DFT results

formula & space group & case & method & remark & isotropic ¹⁴N hyperfine coupling a [MHz] & axial ¹⁴N hyperfine coupling b (A∥ = a + 2b) [MHz] & quadrupole coupling eQVzz/h of ¹⁴N [MHz] & net spin on the atom (in its Voronoi cell) [electrons] \\
\hline
wurtzite GaN & - & Mn_Ga-V_N associate, charge -1, spin 2, about C1 symmetry, nucleus: N with 4 Ga at 1.94 to 1.95 Å, 4.31 Å from the atom with the most spin & DD-PBE0 on HSE06 geometries & may be spin-contaminated & -3.13 & -0.24 & 0.25 & -0.028 \\
BN & F-43m & C on N's site next to C on N's site, charge +1, spin 1/2, about C2v symmetry, nucleus: N with 4 B at 1.51 to 1.59 Å, 2.74 Å from the atom with the most spin, mean of 4 alike & PBEsol on HSE06 geometries & - & 0.53 & 1.00 & 0.38 & 0.015 \\